DFT results

MACE-MPA-0 (machine-learned potential) predicts that Hf₂Zr₂TaNbN₆ [Amm2] has a maximum phonon frequency at Γ (simulation cell) of 545.0 cm^-1 and a mixing energy relative to HfZrNbN₃ and HfZrTaN₃ in the I4mm structure of 0.292 meV per atom.

PBEsol predicts that Al₂InGaTe₄ [I222] has a maximum phonon frequency at Γ (simulation cell) of 302.9 cm^-1.

PBE predicts that Ba₂PbZr₂TiO₉ [P3m1] has a maximum phonon frequency at Γ (simulation cell) of 774.4 cm^-1.

r2SCAN+D3(BJ) gives InGa₂Al₃N₆ [P31m] a maximum phonon frequency at Γ (simulation cell) of 731.3 cm^-1 and a mixing energy relative to GaAlN₂ and InAlN₂ in the P3m1 structure of -8.912 meV per atom.

PET-OMat-S (machine-learned potential) predicts that GaBAl₂N₄ [Pm] has a maximum phonon frequency at Γ (simulation cell) of 900.1 cm^-1.

PET-OMat-S (machine-learned potential) gives CsRbTl₂Cl₆ [F-43m] a maximum phonon frequency at Γ (simulation cell) of 226.9 cm^-1.

PBEsol gives an isolated sheet of Al₄TeSeO₂ a maximum phonon frequency at Γ (simulation cell) of 595.4 cm^-1.

PBE predicts that cubic strontium hafnate has a maximum phonon frequency at Γ (simulation cell) of 849.8 cm^-1.

PBE gives an isolated sheet of Zr₂TiSe₆ a maximum phonon frequency at Γ (simulation cell) of 263.3 cm^-1.

SevenNet-l3i5+D3(BJ) (machine-learned potential) gives CdHgTe₂ [P-4m2] a maximum phonon frequency at Γ (simulation cell) of 150.6 cm^-1 and a mixing energy relative to HgTe and CdTe in the F-43m structure of 3.855 meV per atom.

MACE-MPA-0+D3(BJ) (machine-learned potential) predicts that CuAu-ordered InGaSb2 [P-4m2] has a maximum phonon frequency at Γ (simulation cell) of 202.2 cm^-1 and a mixing energy relative to InSb and GaSb in the F-43m structure of 6.068 meV per atom.

PET-MAD-S 1.6+D3(BJ) (machine-learned potential) gives Ca₂MgCdF₈ [Pmm2] a maximum phonon frequency at Γ (simulation cell) of 435.3 cm^-1.

GFN1-xTB (tight binding) gives SiGe₇ [P-43m] a maximum phonon frequency at Γ (simulation cell) of 305.4 cm^-1 and a ΔH_mix from the Fd-3m end members Si and Ge of -19.14 meV per atom.

PBEsol gives CsRbH₂ [P4/mmm] a maximum phonon frequency at Γ (simulation cell) of 567.8 cm^-1 and a mixing energy relative to RbH and CsH in the Fm-3m structure of 11.34 meV per atom.

PBEsol+D3(BJ) predicts that SnSi₃C₄ [P-43m] has a maximum phonon frequency at Γ (simulation cell) of 796.5 cm^-1 and a mixing energy relative to SnC and SiC in the F-43m structure of 84.45 meV per atom.

PET-OMat-S (machine-learned potential) gives HfTi₂Zr₃N₄ [Cm] a maximum phonon frequency at Γ (simulation cell) of 552.9 cm^-1 and a mixing energy relative to Hf₃Zr₃N₄ and Ti₃Zr₃N₄ in the Cm structure of 14.68 meV per atom.